Simulation summary

| Formula | Space group | System | Functional | γ_surf [J/m²] |
|---|---|---|---|---|
| orthorhombic ZnIn₂As₂Se | Imm2 | (132)-oriented surface | r2SCAN meta-GGA | 0.53 |